DD-PBE0 + transition-state theory with r²SCAN prefactors run on hydrogen interstitial (H_i) in a-In-Ga-Zn-O with In:Ga:Zn = 1:2:1, 171-atom supercell, sample 5 (remark: a learned potential made the glass; the activation energy is too high, to judge by measurements; the highest saddle's energy is only estimated) finished: log10 of the diffusivity's Arrhenius prefactor in cm²/s (charge +1, 100 to 400 °C) = -1.5